| Formula | Space group | System | Functional | Calculated energy band gap [eV] | experiment |
|---|---|---|---|---|---|
| CdPt<sub>5</sub>Sb | P4/mmm, no. 123 | - | DFT-PBEsol | 0.0 | - |
| AuSbSe<sub>2</sub> | R-3m, no. 166 | - | hybrid DFT (HSE06) | 0.6 | - |
| WNbMo<sub>4</sub> | P-3m1, no. 164 | - | DFT (r2SCAN) | 0.0 | - |
| Ag<sub>2</sub>B<sub>2</sub>STe<sub>2</sub>Se | C2, no. 5 | - | LDA+U | 0.6 | - |
| Sr<sub>3</sub>CaH<sub>8</sub> | I4/mmm, no. 139 | - | DFT (r2SCAN) | 1.0 | - |
| InAlS<sub>2</sub> | P-1, no. 2 | - | sX-LDA | 0.6 | - |
| Bi<sub>2</sub>Se<sub>3</sub> (bismuth selenide) | P2<sub>1</sub>/m, no. 11 | (100)-plane biaxial strain: -3% | hybrid DFT (HSE06) | 1.6 | unstrained Bi2Se3 (rhombohedral, R-3m): band gap 0.3 eV (single crystal) |
| ZnCd<sub>3</sub>O<sub>8</sub> | R-3, no. 148 | - | DFT (r2SCAN) | 2.2 | - |